Simulation summary

- Sc5IrNi4 [P4/mmm], (101) surface, 9.2 Å film: vdW-DF-cx calculated bandgap energy 0.00 eV
- tetragonal TiCu4ZnAl2 [No. 123], Ga_Zn, 1 of 4 replaced: SG4 (remark: doubtful: it includes the strain energy of another functional's geometry) substitution energy 0.03 eV
- hexagonal FeB2 [No. 194], (10-10) facet, t_film = 7.2 Å: optPBE-vdW (remark: doubtful: it includes the strain energy of another functional's geometry) surface energy γ 2.49 J m⁻²
- Ba8Bi5Se [I-4], neutral He interstitial, 28-atom cell: DFT-LDA electronic DOS in a window of about ±0.4 eV centered on the Fermi energy 0.664 states/eV per atom
- trigonal MgZrSb2 [No. 164], (10-10) facet, t_film = 7.1 Å: MS-B86bl electronic DOS in a window of about ±0.2 eV centered on the Fermi energy 0.347 states/eV per atom
- triclinic SnHgS2 [No. 2], (1 0 0) facet, t_film = 7.5 Å: r²SCAN work function φ 5.01 eV
- Zr2NbAg, (110) film, about 7 Å thick: r²SCAN work function φ 4.13 eV
- In2Te, (100) film, ~9 Å thick, outermost In replaced by Tl: HSE electronic DOS in a window of about ±0.2 eV centered on the Fermi energy 0.330 states/eV per atom